| formula | space group | method | remark | formation energy referenced to the R3 phases of In4Al2P3Sb2As and Ga4Al2P3Sb2As [meV atom⁻¹] |
|---|---|---|---|---|
| triclinic InGa3Al2P3Sb2As | P1 | AM05 | doubtful: it includes the strain energy of another functional's geometry | 13.40 |